Computed values

hexagonal La2O3 (space group P-3m1, #164), Y–vacancy defect pair (Y_La–V_O), charge -2, on the O site with 6 La at 2.73 Å, atom: Y with 5 O at 2.22 to 2.53 Å, part of the defect | r2SCAN ΔSCF (remark: such values missed their lab check, which had only other elements) | initial-state component of the Y 3d XPS chemical shift, referenced to yttrium substituting for lanthanum in the 0 charge state -0.57 eV
romarchite (SnO), Y–Y defect pair (Y_Sn–Y_Sn), charge +2, atom: Y with 5 O at 2.19 to 2.29 Å, part of the defect | r2SCAN ΔSCF (remark: such values missed their lab check, which had only other elements) | initial-state component of the Y 3d XPS chemical shift, referenced to yttrium substituting for tin in the +1 charge state -0.24 eV